Calculations on a (021)-oriented surface of Al5V2Ge5 (Cmcm) (outermost layer Ge, subsurface Al and Al) with r2SCAN meta-GGA yield a work function of 4.5 eV.

With r2SCAN meta-GGA, we obtain for a (0001)-oriented surface of Al2Fe7 (P-3m1) (outermost layer half a plane of Fe, subsurface Al) a work function of 4.1 eV.

Calculations on a (100)-oriented surface of IrYSi (Pnma) (outermost layer half a plane of Y, subsurface Ir) with r2SCAN meta-GGA yield a work function of 2.4 eV.

With r2SCAN meta-GGA, we obtain for a (110)-oriented surface of L21 SnNi2Sc (outermost layer SnNi2Sc, subsurface SnNi2Sc) a work function of 3.9 eV.

Calculations on a (51-1)-oriented surface of Zn2AgMg8 (C2/m) (outermost layer Zn, subsurface 2 Mg) with r2SCAN meta-GGA yield a work function of 3.8 eV.

With r2SCAN meta-GGA, we obtain for a (001)-oriented surface of Sn2AuPtSr (P4/nmm) (outermost layer half a plane of Au, subsurface Sn) a work function of 4.5 eV.

Calculations on a (001)-oriented surface of ZnAg2Sr5 (I4/mcm) (outermost layer half a plane of Zn, subsurface 2 Sr) with r2SCAN meta-GGA yield a work function of 2.9 eV.

Calculations on the (111) surface of HfRuIrGa (F-43m) (ending in Ru over Hf) with r2SCAN meta-GGA yield a work function of 4.1 eV.

With r2SCAN meta-GGA, we obtain for the (001) surface of La6PtAg5 (Cmmm) (ending in 3 La over PtAg2) a work function of 3.0 eV.

Calculations on a (101)-oriented surface of Au2LaSi2 (I4/mmm) (outermost layer Au, subsurface Si) with r2SCAN meta-GGA yield a work function of 4.8 eV.

With r2SCAN meta-GGA, we obtain for a (103)-oriented surface of RhFeSr3O7 (I4mm) (outermost layer O, subsurface Sr) a work function of 3.7 eV.

With r2SCAN meta-GGA, we obtain for a (11-20)-oriented surface of In3Pt2PdSc3 (P-62m) (outermost layer 2 In, subsurface PdPt2) a work function of 4.1 eV.

Calculations on a (001)-oriented surface of AlPd2Ca2 (C2/c) (outermost layer half a plane of Al, subsurface Ca) with r2SCAN meta-GGA yield a work function of 3.1 eV.

With r2SCAN meta-GGA, we obtain for a (100)-oriented surface of NiMg3Sc4 (P4/mmm) (outermost layer Mg3Ni, subsurface 4 Sc) a work function of 3.8 eV.

Calculations on a (001)-oriented surface of Ir5Y2B4 (Fmmm) (outermost layer 3 Ir, subsurface YB2) with r2SCAN meta-GGA yield a work function of 4.8 eV.

Calculations on a (111)-oriented surface of Mn (manganese) (P4_132) (outermost layer 3 Mn, subsurface Mn) with r2SCAN meta-GGA yield a work function of 4.0 eV. In experiments on Mn (I-43m), the work function is 4.1 eV (photoelectric).